Calculated properties

orthorhombic titanium disilicide (TiSi2) [Fddd, No. 70], Ge substituting for Si at the (001) stacking fault, shift vector 1/4[110], axes chosen so that b is shortest, a intermediate and c longest | PBEsol on r2SCAN geometries (remark: not checked against measurements) | segregation energy (on the site nearest the fault plane, negative if bound) -0.021 eV
cubic carbon (C) [Fd-3m, No. 227], Ti_C at the ISF on the (111) plane, defect charge of 0 | r2SCAN (VASP) (remark: not checked against measurements) | segregation energy (on the site nearest the fault plane, negative if bound) -0.689 eV | change in the fault energy per 1% of sites (estimated for a dilute random solution) -24.6 mJ/m²